First-principles data

We ran DFT (r2SCAN) on a 2D sheet of SnS2 and found that its VBM depth below vacuum is 7.07 eV. When a 2D sheet of VPO3 (bilayer, 0° twist, O over deeper-lying O) is calculated with hybrid DFT (HSE06) (remark: doubtful: the cells may be in different spin or electronic states, so their differences needn't come from the stated change), the VBM depth below vacuum is 6.19 eV. We ran HSEsol on a 2D sheet of MoSTe (remark: doubtful) and found that its VBM depth below vacuum is 4.91 eV. When a 2D sheet of ordered In0.5Ga0.5S0.5Se0.5 (two stacked monolayers, same orientation, sulfur over hollow sites) is calculated with HSE06@PBE (remark: doubtful), the VBM depth below vacuum is 5.68 eV.